Calculated properties

isolated Ta adatom at the A-type step (square microfacet) of Ru(0001) by transition-state theory on RPBE with PBEsol's prefactor (remark: the same calculation in r2SCAN+rVV10 missed its lab check on barriers; the prefactor is assumed, and may be tenfold off) -> interlayer mass-transport rate per path, exchange mechanism, downward, at 25 °C 1.5e+07 s⁻¹, interlayer mass-transport rate per path, exchange mechanism, downward, at 100 °C 1.6e+08 s⁻¹, interlayer mass-transport rate per path, exchange mechanism, downward, at 250 °C 2.5e+09 s⁻¹, interlayer mass-transport rate per path, exchange mechanism, downward, at 400 °C 1.1e+10 s⁻¹